Computed values

## Ag3Ni2F7 in C2/m, start: HSE06
spin-polarised G0W0@HSE06 (with PBE+U's spin-orbit coupling added) results
band gap by G0W0 from HSE06 with spin-orbit coupling: 4.24 eV
splitting of the conduction edge between the spins by G0W0 from HSE06 with spin-orbit coupling: 0.05 eV
margin from the conduction edge up to the lowest empty d level by G0W0 from HSE06 with spin-orbit coupling: 2.47 eV

## MnB2O4 in I-4, start: HSE06
spin-polarised G0W0@HSE06 (with PBEsol+U's spin-orbit coupling added) results
band gap by G0W0 from HSE06 with spin-orbit coupling: 7.62 eV
splitting of the conduction edge between the spins by G0W0 from HSE06 with spin-orbit coupling: 0.00 eV
margin from the conduction edge up to the lowest empty d level by G0W0 from HSE06 with spin-orbit coupling: 0.63 eV

## delafossite AgCrO2 in R-3m, rhombohedral, start: HSE06
spin-polarised G0W0@HSE06 (with PBE+U's spin-orbit coupling added) results
band gap by G0W0 from HSE06 with spin-orbit coupling: 3.42 eV
splitting of the conduction edge between the spins by G0W0 from HSE06 with spin-orbit coupling: 0.00 eV
margin from the conduction edge up to the lowest empty d level by G0W0 from HSE06 with spin-orbit coupling: 0.24 eV

## CoFeAlO4 in Imma, orthorhombic, start: HSE06
spin-polarised G0W0@HSE06 (with PBE+U's spin-orbit coupling added) results
band gap by G0W0 from HSE06 with spin-orbit coupling: 3.29 eV
splitting of the conduction edge between the spins by G0W0 from HSE06 with spin-orbit coupling: 1.83 eV
margin from the conduction edge up to the lowest empty d level by G0W0 from HSE06 with spin-orbit coupling: 0.00 eV

## Mn3HF5 in Pmn21, orthorhombic, start: HSE06
spin-polarised G0W0@HSE06 (with PBEsol+U's spin-orbit coupling added) results
band gap by G0W0 from HSE06 with spin-orbit coupling: 7.29 eV
splitting of the conduction edge between the spins by G0W0 from HSE06 with spin-orbit coupling: 0.00 eV
margin from the conduction edge up to the lowest empty d level by G0W0 from HSE06 with spin-orbit coupling: 0.06 eV

## AgMnF3 in Cmcm, orthorhombic, start: HSE06
spin-polarised G0W0@HSE06 (with PBE+U's spin-orbit coupling added) results
band gap by G0W0 from HSE06 with spin-orbit coupling: 4.55 eV
splitting of the conduction edge between the spins by G0W0 from HSE06 with spin-orbit coupling: 0.00 eV

## KMn2O(BO3) in C2, monoclinic, start: HSE06
spin-polarised G0W0@HSE06 (with PBEsol+U's spin-orbit coupling added) results
band gap by G0W0 from HSE06 with spin-orbit coupling: 4.70 eV
splitting of the conduction edge between the spins by G0W0 from HSE06 with spin-orbit coupling: 0.00 eV
margin from the conduction edge up to the lowest empty d level by G0W0 from HSE06 with spin-orbit coupling: 3.04 eV

## VSbO4 in Cmmm, orthorhombic, start: HSE06
spin-polarised G0W0@HSE06 (with PBE+U's spin-orbit coupling added) results
band gap by G0W0 from HSE06 with spin-orbit coupling: 3.09 eV
splitting of the conduction edge between the spins by G0W0 from HSE06 with spin-orbit coupling: 0.00 eV
margin from the conduction edge up to the lowest empty d level by G0W0 from HSE06 with spin-orbit coupling: 0.61 eV

## Na3Ni3PtO8 in C2/m, start: HSE06
spin-polarised G0W0@HSE06 (with PBEsol+U's spin-orbit coupling added) results
band gap by G0W0 from HSE06 with spin-orbit coupling: 1.75 eV
splitting of the conduction edge between the spins by G0W0 from HSE06 with spin-orbit coupling: 0.57 eV
margin from the conduction edge up to the lowest empty d level by G0W0 from HSE06 with spin-orbit coupling: 0.00 eV

## AgCoF3 in Pm-3m, start: HSE06
spin-polarised G0W0@HSE06 (with PBE+U's spin-orbit coupling added) results
band gap by G0W0 from HSE06 with spin-orbit coupling: 3.61 eV
splitting of the conduction edge between the spins by G0W0 from HSE06 with spin-orbit coupling: 0.00 eV

## KZnCrO3 in R3m, rhombohedral, start: HSE06
spin-polarised G0W0@HSE06 (with PBE+U's spin-orbit coupling added) results
band gap by G0W0 from HSE06 with spin-orbit coupling: 4.18 eV
splitting of the conduction edge between the spins by G0W0 from HSE06 with spin-orbit coupling: 0.03 eV
margin from the conduction edge up to the lowest empty d level by G0W0 from HSE06 with spin-orbit coupling: 0.95 eV

## RbLiMnO2 in Amm2, orthorhombic, start: HSE06
spin-polarised G0W0@HSE06 (with PBE+U's spin-orbit coupling added) results
band gap by G0W0 from HSE06 with spin-orbit coupling: 2.62 eV
splitting of the conduction edge between the spins by G0W0 from HSE06 with spin-orbit coupling: 0.00 eV
margin from the conduction edge up to the lowest empty d level by G0W0 from HSE06 with spin-orbit coupling: 1.81 eV

## wurtzite MnO in P63mc, hexagonal, start: HSE06
spin-polarised G0W0@HSE06 (with PBE+U's spin-orbit coupling added) results
band gap by G0W0 from HSE06 with spin-orbit coupling: 2.62 eV
splitting of the conduction edge between the spins by G0W0 from HSE06 with spin-orbit coupling: 0.00 eV
margin from the conduction edge up to the lowest empty d level by G0W0 from HSE06 with spin-orbit coupling: 3.48 eV

## MnV2O4 in I41/amd, tetragonal, start: HSE06
spin-polarised G0W0@HSE06 (with PBE+U's spin-orbit coupling added) results
band gap by G0W0 from HSE06 with spin-orbit coupling: 3.06 eV
splitting of the conduction edge between the spins by G0W0 from HSE06 with spin-orbit coupling: 0.13 eV
margin from the conduction edge up to the lowest empty d level by G0W0 from HSE06 with spin-orbit coupling: 0.00 eV

## cubic perovskite RbNiF3, start: HSE06
spin-polarised G0W0@HSE06 (with PBE+U's spin-orbit coupling added) results
band gap by G0W0 from HSE06 with spin-orbit coupling: 8.85 eV
splitting of the conduction edge between the spins by G0W0 from HSE06 with spin-orbit coupling: 0.00 eV
margin from the conduction edge up to the lowest empty d level by G0W0 from HSE06 with spin-orbit coupling: 0.00 eV

## NiBr2Cl2 in P-3m1, trigonal, start: HSE06
spin-polarised G0W0@HSE06 (with PBE+U's spin-orbit coupling added) results
band gap by G0W0 from HSE06 with spin-orbit coupling: 2.30 eV
splitting of the conduction edge between the spins by G0W0 from HSE06 with spin-orbit coupling: 0.96 eV
margin from the conduction edge up to the lowest empty d level by G0W0 from HSE06 with spin-orbit coupling: 0.00 eV